Calculated properties

4H-SiC (space group P6₃mc, No. 186), F-vacancy pair (F_C–V_Si), 4H polytype, charge 0, spin 1/2, on the hexagonal site of C and the quasi-cubic site of Si, about C1 symmetry, nucleus: C with 4 Si at 1.87 to 1.90 Å, 2.93 Å from the atom with the most spin / r²SCAN on HSE06 geometries (remark: in a test radical the isotropic part was over 25% off the all-electron value) / A_iso(¹³C): 16.4 MHz / axial component b of the carbon-13 hyperfine tensor (A∥ = a + 2b): 3.19 MHz